DFT results

| formula | symmetry | system | theory | remark | result |
|---|---|---|---|---|---|
| trigonal Pt₂Rh₃Ru₅ | P3m1 | - | DFT-r2SCAN | - | formation energy 0.01 eV per atom |
| orthorhombic Cu₃AgSr₂Sb₄ | C222 | Ba_Sr defect, site fraction 1/6 | DFT-r2SCAN | - | density of states within about 0.4 eV of the Fermi level 0.299 states/eV per atom |
| orthorhombic V₃AsN | Cmcm | (110) slab, t_film = 8.8 Å | DFT-HSE06 | - | work function 3.90 eV |
| V3B2 | P4/mbm | (100) surface, 8.5 Å film | DFT-r2SCAN | - | density of states within about 0.2 eV of the Fermi level 0.626 states/eV per atom |
| orthorhombic Cu₃CaO₄ | Cmmm | K_Ca defect, site fraction 1/4 | DFT-PBEsol | - | lattice constant a 5.386 Å; lattice constant b 10.79 Å; lattice constant c 3.398 Å; mean distance from the doped site to its 8 nearest neighbours 2.696 Å; change in volume per atom 3.881 % |
| AgCu8Se6 | R-3 | I substituting for Se, 1 in 12 | MACE-MPA-0 (machine-learned potential) | doubtful: the cells may differ in a second way, such as a distortion that only some of them made, so their differences needn't come from the stated change | substitution energy -0.12 eV |
| monoclinic TiZrSi₂O₈ | Cm | Ta_Ti defect, site fraction 1/4 | DFT-HSE06 | - | computed widest gap near the Fermi level 3.456 eV; computed gap between filled and empty levels 0.481 eV; net spin moment of the cell 1 μB; largest spin moment on one atom 0.711 μB |
| tetragonal In₄PAs₂Sb | I4̄2m | - | DFT-PBEsol | - | shear modulus (Hill average) 25.82 GPa; Young's modulus (Hill average) 66.88 GPa; elastic constant C11 77.25 GPa; elastic constant C12 42.82 GPa; elastic constant C13 43.19 GPa; elastic constant C33 76.13 GPa |
| monoclinic FeNa₃SiCO₇ | P2₁/m | - | BEEF-vdW | not the ground state | largest spin moment on one atom 4.012 μB |
| monoclinic Zn₃Au₂Sc₂ | C2/m | - | DFT-HSE06 | - | density of states within about 0.4 eV of the Fermi level 0.396 states/eV per atom |
| orthorhombic RhIr | Pmmn | (010) slab, t_film = 11.4 Å | DFT-r2SCAN | - | density of states within about 0.2 eV of the Fermi level 1.142 states/eV per atom |
| Rh4Al | I4/m | (110) surface, 12.6 Å film | HISS | - | density of states within about 0.2 eV of the Fermi level 0.473 states/eV per atom |